Simulation summary

4H-SiC, Be at the C position, 4H, charge +1, spin 3/2, on the quasi-cubic C site, C3v symmetry by r2SCAN on HSE06 geometries (remark: such values missed their lab check; this charge is never the stable one; not corrected for spin contamination; values under 150 MHz may be the supercell's) => spin-spin contribution to the zero-field splitting D -101 MHz, magnitude of the zero-field splitting parameter E (spin-spin contribution only) 0.00 MHz